DFT results

Q: What does HSE06 give for H_i defect in amorphous In-W oxide, cation ratio In:W = 14:1 (structure 3, 156 atoms per cell, EF = EC, μ = ½E(H2)) (remark: a learned potential made the glass; not checked against measurements)?
A: The formation energy at the most stable site (charge +1) is -1.55 eV and the formation energy at the most stable site (charge -1, counting only the hydride at -1) is 0.97 eV.

Task: estimate the DD-PBE0 result for interstitial H in amorphous In-Hf oxide (In:Hf = 5:1) (mean over samples, Fermi level at the conduction band minimum, against ½H2) (remark: a learned potential made the glass; not checked against measurements).
Answer: formation energy at the most stable site (charge +1) -0.80 eV and formation energy at the most stable site (charge -1, counting only the hydride at -1) 0.57 eV

Task: estimate the DD-PBE0 result for interstitial H in amorphous In-Ga oxide (In:Ga = 1:5) (180-atom sample no. 3, Fermi level at the conduction band minimum, against ½H2) (remark: a learned potential made the glass; not checked against measurements).
Answer: formation energy at the most stable site (charge -1, as a hydroxyl beside two trapped electrons) -0.12 eV

Q: What does r2SCAN give for H interstitial in 1:3:6 (In:Ga:Zn) amorphous In-Ga-Zn oxide (structure 3, 154 atoms per cell, EF = EC, μ = ½E(H2)) (remark: a learned potential made the glass; not checked against measurements; the trap may ionise in a larger cell; includes a lasting rearrangement of the glass)?
A: The formation energy at the most stable site (charge -1, as a hydroxyl beside two trapped electrons) is 0.68 eV.

Q: What does HSE06 give for H interstitial in 1:1:1 (In:Sn:Zn) amorphous In-Sn-Zn oxide (structure 3, 150 atoms per cell, EF = EC, μ = ½E(H2)) (remark: a learned potential made the glass; not checked against measurements; includes a lasting rearrangement of the glass)?
A: The formation energy at the most stable site (charge -1, as a hydroxyl beside two trapped electrons) is -0.46 eV.

Task: estimate the HSE06 (relaxed in HSE06) result for H_i defect in amorphous In-Sn oxide, cation ratio In:Sn = 5:1 (structure 5, 155 atoms per cell, EF = EC, μ = ½E(H2)) (remark: a learned potential made the glass; not checked against measurements).
Answer: formation energy at the most stable site (charge +1) -1.64 eV, formation energy at the most stable site (charge -1, counting only the hydride at -1) 1.53 eV and formation energy at the most stable site (charge -1, as a hydroxyl beside two trapped electrons) 0.80 eV

Q: What does r2SCAN give for H interstitial in 3:1:2 (In:W:Zn) amorphous In-W-Zn oxide (structure 6, 155 atoms per cell, EF = EC, μ = ½E(H2)) (remark: a learned potential made the glass; not checked against measurements; includes a lasting rearrangement of the glass)?
A: The formation energy at the most stable site (charge -1, as a hydroxyl beside two trapped electrons) is -0.99 eV.

Q: What does HISS give for interstitial H in amorphous In-Ga-Mg oxide (In:Ga:Mg = 1:1:1) (154-atom sample no. 6, Fermi level at the conduction band minimum, against ½H2) (remark: a learned potential made the glass; not checked against measurements; includes a lasting rearrangement of the glass)?
A: The formation energy at the most stable site (charge -1, as a hydroxyl beside two trapped electrons) is -1.18 eV.

Q: What does HISS give for interstitial H in amorphous In-Ge oxide (In:Ge = 5:1) (155-atom sample no. 1, Fermi level at the conduction band minimum, against ½H2) (remark: a learned potential made the glass; not checked against measurements)?
A: The formation energy at the most stable site (charge +1) is -0.78 eV, the formation energy at the most stable site (charge -1, counting only the hydride at -1) is 0.76 eV and the formation energy at the most stable site (charge -1, as a hydroxyl beside two trapped electrons) is 0.19 eV.

Q: What does HSE06 (relaxed in HSE06) give for H_i defect in amorphous In-Sn oxide, cation ratio In:Sn = 9:1 (structure 4, 153 atoms per cell, EF = EC, μ = ½E(H2)) (remark: a learned potential made the glass; not checked against measurements; includes a lasting rearrangement of the glass)?
A: The formation energy at the most stable site (charge -1, as a hydroxyl beside two trapped electrons) is 0.87 eV.

Task: estimate the DD-PBE0 result for H_i defect in amorphous In-Ga oxide, cation ratio In:Ga = 3:1 (structure 7, 180 atoms per cell, EF = EC, μ = ½E(H2)) (remark: a learned potential made the glass; not checked against measurements; includes a lasting rearrangement of the glass).
Answer: formation energy at the most stable site (charge -1, as a hydroxyl beside two trapped electrons) 0.22 eV